First-principles data

With PW91, we obtain for Ge$_3$Sn (space group No. 225) an electronic DOS in a window of about ±0.2 eV centered on the Fermi energy of 0.524 states/eV per atom and an average electron speed at the Fermi level of 12.22 10⁵ m/s.

Calculations on Zr$_4$GeAs$_7$ (space group No. 6) with DFT (LDA) (remark: doubtful: it includes the strain energy of another functional's geometry) yield a ΔH$_f$ of -0.9 eV per atom.

Calculations on In3GaNAs3 (space group Pmm2) with MACE-MPA-0 (machine-learned potential) yield a Debye temperature from elastic constants of 231.3 K.

Calculations on Bi$_4$O$_4$TeSe (space group No. 65) with DFT-PBEsol yield a volume of 19 Å³ per atom.

Calculations on silicon diselenide (SiSe$_2$) (space group No. 72) (under uniaxial strain of -2.4% in the [001] direction) with HSE03 yield a calculated VBM–CBM gap of 2.1 eV. As measured, unstrained SiSe2 (phase not stated) has a band gap of 2.4 eV.

Calculations on NiPtV (space group No. 44) (under uniaxial strain of -1% in the [100] direction) with DFT-PBE yield a volume of 13 Å³ per atom.

Calculations on SnSSe (space group C2/m) (-2.25% uniaxial strain along [010]) with PBE+D3(BJ) yield an a-axis length of 13.60 Å, a lattice parameter b of 3.675 Å, a c of 6.522 Å, a volumetric mass density of 5.332 g/cc, a mean nearest-neighbour distance of 2.622 Å and a shortest center-to-vertex distance in the Se coordination polyhedron of 2.699 Å.

Calculations on bismuth pentafluoride (BiF$_5$) (space group No. 87) with PBE+D3(BJ) yield an ε(0) of 7.

Calculations on Cr$_2$ZnSe$_4$ (space group No. 227) with DFT (LDA) yield a maximum site-projected spin moment of 2.709 μB. Experimentally, it has an ordered moment of 3 μB (for Cr, 4.2 K).

Calculations on LiInPCl (space group R3m) with PBE+D3(BJ) yield a volume of 22 Å³ per atom.

Calculations on 1T-PtSe2 (space group P-3m1) (+2.25% shear strain between [1-100] and [0001]) with r2SCAN+rVV10 yield an electronic DOS in a window of about ±0.2 eV centered on the Fermi energy of 0.200 states/eV per atom.

Calculations on Mg2LaTaO6 (space group R-3) (-1% biaxial strain in the (0001) plane) with HSE06@PBE yield a calculated E$_g$^dir of 6.383 eV.

With rSCAN, we obtain for PtLiF$_6$ (space group No. 148) (biaxially strained by +1.5% in the (0001) plane) an electronic DOS in a window of about ±0.2 eV centered on the Fermi energy of 0.941 states/eV per atom, an energy relative to the unstrained structure of -0.138 meV atom⁻¹ and an average of the two in-plane principal stresses (tension taken as positive) of 0.612 GPa.

With PET-OMat-S (machine-learned potential), we obtain for HfMoTiN3 (space group Imm2) a volume of 11 Å³ per atom.

Calculations on CuSbPCl (space group No. 156) with MACE-MPA-0+D3(BJ) (machine-learned potential) yield a volume of 20 Å³ per atom.

Calculations on Pb3STe2 (space group P-3m1) with DFT-PBE yield a ΔH$_f$ of -0.4 eV per atom.